Computed values

Crystal; Case; Functional; Remark; Hf 4f7/2 core-level shift with respect to the substrate line [eV]
surface-hydroxylated m-HfO2(-111) (2.3 OH_t and 2.3 OH_br per nm²); "surface Hf atom (bonded to 6 O, and to O of the adsorbate; 1.5 Å below the adsorbate-free surface's top heavy atom) beside the adsorbed product of the step O-MoCl4* + H2O → O-MoCl3(OH)* + HCl (earlier: MoCl5 binds at O-H and loses Cl as HCl), coverage = 0.76/nm2"; HSE06 ΔSCF on r2SCAN+rVV10 geometries; "its lab check passed, but had no case like this; the product may have lower forms; less sure for a transition metal in a compound"; 0.33